Simulation summary

When Y5Bi2O6F9 (#5) (temperature: 300) is calculated with DFT-HSE06, the κL,avg (300 K, isotopically pure, BTE, HSE06) is 1.45 W/mK, the fractional four-phonon scattering rate Γ4/Γ_tot of heat-carrying phonons at 300 K from the HSE06 Boltzmann transport equation (BTE) is 10.1 % and the phonon mean free path at 50% cumulative lattice thermal conductivity at 300 K (BTE, HSE06) is 7.4 nm.